Calculated properties

crystal & system & theory & remark & momentum-transfer cross section at 100 eV [Å²] & momentum-transfer cross section at 300 eV [Å²] & momentum-transfer cross section at 1000 eV [Å²] & momentum-transfer cross section at 3000 eV [Å²] \\
\hline
an isolated pair of neutral Ag and In atoms & lowest electronic state found, classical scattering by the repulsive part of the potential, by centre-of-mass energy & scalar-relativistic ωB97M-V & not checked against measurements & 5.41 & 3.49 & 1.94 & 1.06 \\
Kr–Bi pair (neutral atoms, isolated) & lowest electronic state found, classical scattering, repulsive part of the potential, vs. center-of-mass energy & scalar-relativistic Hartree-Fock & not checked against measurements & 5.87 & 3.62 & 2.03 & 1.10 \\
Pt–Bi pair (neutral atoms, isolated) & lowest electronic state found, classical scattering, repulsive part of the potential, vs. center-of-mass energy & scalar-relativistic LDA & not checked against measurements & 6.07 & 4.10 & 2.43 & 1.40 \\
Ge–Ru pair (neutral atoms, isolated) & lowest electronic state found, classical scattering, repulsive part of the potential, vs. center-of-mass energy & scalar-relativistic PBE0 & not checked against measurements & 4.31 & 2.74 & 1.48 & 0.803 \\
Xe–Tl pair (neutral atoms, isolated) & lowest electronic state found, classical scattering, repulsive part of the potential, vs. center-of-mass energy & scalar-relativistic PBE0 & not checked against measurements & 6.30 & 4.06 & 2.36 & 1.31 \\
V–Ga pair (neutral atoms, isolated) & lowest electronic state found, classical scattering, repulsive part of the potential, vs. center-of-mass energy & scalar-relativistic r2SCAN & not checked against measurements & 3.58 & 2.15 & 1.09 & 0.564 \\
an isolated pair of neutral Se and Br atoms & lowest electronic state found, classical scattering by the repulsive part of the potential, by centre-of-mass energy & scalar-relativistic r2SCAN & not checked against measurements & 4.35 & 2.65 & 1.43 & 0.750 \\
Na–Ga pair (neutral atoms, isolated) & lowest electronic state found, classical scattering, repulsive part of the potential, vs. center-of-mass energy & scalar-relativistic LDA & not checked against measurements & 2.79 & 1.66 & 0.792 & 0.362 \\
Ar–Mn pair (neutral atoms, isolated) & lowest electronic state found, classical scattering, repulsive part of the potential, vs. center-of-mass energy & scalar-relativistic r2SCAN & not checked against measurements & 3.21 & 1.84 & 0.946 & 0.442 \\
B–Re pair (neutral atoms, isolated) & lowest electronic state found, classical scattering, repulsive part of the potential, vs. center-of-mass energy & scalar-relativistic LDA & not checked against measurements & 2.48 & 1.46 & 0.712 & 0.326 \\
Mo–Ba pair (neutral atoms, isolated) & lowest electronic state found, classical scattering, repulsive part of the potential, vs. center-of-mass energy & scalar-relativistic ωB97M-V & not checked against measurements & 5.50 & 3.54 & 1.96 & 1.06 \\
Mg–Se pair (neutral atoms, isolated) & lowest electronic state found, classical scattering, repulsive part of the potential, vs. center-of-mass energy & scalar-relativistic CCSD(T) & not checked against measurements & 3.15 & 1.81 & 0.906 & 0.413 \\
an isolated pair of neutral Na and Au atoms & lowest electronic state found, classical scattering by the repulsive part of the potential, by centre-of-mass energy & scalar-relativistic ωB97M-V & not checked against measurements & 3.80 & 2.28 & 1.17 & 0.584 \\
an isolated pair of neutral Cr and Sr atoms & lowest electronic state found, classical scattering by the repulsive part of the potential, by centre-of-mass energy & scalar-relativistic LDA & not checked against measurements & 3.85 & 2.41 & 1.30 & 0.649 \\
Ru–Lu pair (neutral atoms, isolated) & lowest electronic state found, classical scattering, repulsive part of the potential, vs. center-of-mass energy & scalar-relativistic r2SCAN & not checked against measurements & 4.57 & 3.12 & 1.87 & 1.06 \\
Ca–In pair (neutral atoms, isolated) & lowest electronic state found, classical scattering, repulsive part of the potential, vs. center-of-mass energy & scalar-relativistic Hartree-Fock & not checked against measurements & 4.68 & 2.70 & 1.41 & 0.702 \\
Ar–Xe pair (neutral atoms, isolated) & lowest electronic state found, classical scattering, repulsive part of the potential, vs. center-of-mass energy & scalar-relativistic CCSD(T) & the same calculation in r2SCAN missed its lab check on noble gases' repulsion below 80 eV & 5.27 & 3.01 & 1.45 & 0.701 \\
an isolated pair of neutral Kr and In atoms & lowest electronic state found, classical scattering by the repulsive part of the potential, by centre-of-mass energy & scalar-relativistic MP2 & not checked against measurements & 5.09 & 3.15 & 1.77 & 0.921 \\
Li–Ba pair (neutral atoms, isolated) & lowest electronic state found, classical scattering, repulsive part of the potential, vs. center-of-mass energy & scalar-relativistic Hartree-Fock & not checked against measurements & 2.59 & 1.30 & 0.536 & 0.210 \\
Ni–Sb pair (neutral atoms, isolated) & lowest electronic state found, classical scattering, repulsive part of the potential, vs. center-of-mass energy & scalar-relativistic ωB97M-V & not checked against measurements & 4.34 & 2.79 & 1.51 & 0.805 \\
system of two uncharged Si atoms in free space & lowest electronic state found, classical scattering, repulsive part of the potential, vs. center-of-mass energy & scalar-relativistic ωB97M-V & not checked against measurements & 2.73 & 1.46 & 0.677 & 0.268 \\
an isolated pair of neutral Ne and Se atoms & lowest electronic state found, classical scattering by the repulsive part of the potential, by centre-of-mass energy & scalar-relativistic LDA & not checked against measurements & 2.73 & 1.66 & 0.804 & 0.364 \\